Simulation summary

## Ga$_3$IrLa$_4$O$_{12}$ in P2$_1$/c, #14
r²SCAN results
atomic volume: 12.1 Å³ per atom